With HSE06 hybrid DFT, we obtain for CuV2Te4 (C2/m) a calculated energy band gap of 0.00 eV.

With r²SCANh, we obtain for K3ClI2 (P-3m1) a calculated energy band gap of 4.96 eV.

Calculations on ZrNiSi (P63mc) with SOGGA yield a calculated energy band gap of 0.00 eV.

Calculations on Zr2PdAu (P4/mmm) with MS-PBEl yield a calculated energy band gap of 0.00 eV.

Calculations on ZnIn2SnAs4 (I-42m) (on the lattice of ZnIn2SnP4) with HISS+SOC yield a calculated energy band gap of 1.27 eV.

With HSE06 hybrid DFT, we obtain for TaNbCo2Si2 (P-4m2) (+1.5% biaxial strain in the (001) plane) (remark: doubtful: the step to a band edge, which was taken from another method's bands, may not hold here) a calculated energy band gap of 1.61 eV.

With r²SCAN+SOC, we obtain for La3ZnCd (Cmcm) a calculated energy band gap of 0.00 eV.

With r2SCAN meta-GGA, we obtain for CsMgAgS2 (Cmme) (under biaxial strain of +3% in the (010) plane) a calculated energy band gap of 2.88 eV.